First-principles data

[r²SCAN] FeNi5Zn2 (I4/mmm): shear modulus = 85.6 GPa, Young's modulus = 223 GPa, Poisson ratio = 0.30, density = 8.86 g/cm³, hydrostatic bulk modulus = 185 GPa, universal anisotropy index = 1.5
[r²SCAN] Sc2ZnB2 (Cmmm, no. 65): mean Bader charge (Sc) = 1.55 e, mean Bader charge (Zn) = -0.96 e, mean Bader charge (B) = -1.07 e
[r2SCAN shifted to the HSE06 gap] Eu(BF4)Cl (Pmn2_1, no. 31): refractive index at 589 nm (along a) = 1.60, refractive index at 589 nm (along b) = 1.59, refractive index at 589 nm (along c) = 1.59
[r²SCAN] Ba3Pt2ZrO9 (P63/mmc): energy above hull = 0.0 meV/atom, cohesive energy = 5.63 eV/atom, density = 8.02 g/cm³, formation energy with spin-orbit coupling = -2.391 eV/atom
[r²SCAN] Ca4AuN2 (Cmcm, no. 63): volume = 20 Å³ per atom
[r²SCAN] Ti4CuAg (P4/mmm): plasma frequency = 3.04 eV, rms Fermi velocity = 3.16 ×10⁵ m/s, resistivity times mean free path = 18.3 ×10⁻¹⁶ Ω m², lowest plasma frequency = 2.71 eV, highest plasma frequency = 3.19 eV, resistivity times mean free path along best axis = 16.2 ×10⁻¹⁶ Ω m²
[r²SCAN] Zr4IrPd (Cmmm, no. 65): electrons per atom (filled shells, Zr 4d) = 3.0, band centre from the Fermi level (filled shells, Zr 4d) = -1.85 eV, electrons per atom (filled shells, Ir 5d) = 8.0, band centre from the Fermi level (filled shells, Ir 5d) = -3.18 eV, electrons per atom (filled shells, Pd 4d) = 9.2, band centre from the Fermi level (filled shells, Pd 4d) = -3.80 eV
[r²SCAN] ordered Hf0.25Zr0.75Pd3 (P4/mmm, no. 123): formation energy = -0.8 eV per atom
[r²SCAN] La2PtCu3 (Pmm2, no. 25): colour CIELAB (L*) = 72, colour CIELAB (a*) = 3, colour CIELAB (b*) = -6, colour CIELAB (C*) = 6
[r²SCAN] NbV2 (Fd-3m): states at the Fermi level per eV per atom of its element (Nb 4d) = 1.08, states at the Fermi level per eV per atom of its element (V 3d) = 1.61
[r²SCAN] IrPd5 (Cmmm, no. 65): hydrostatic bulk modulus = 197 GPa
[r²SCAN] YPd6Ge (P4/mmm, no. 123): mean interband ε2 from 800 to 2500 nm = 26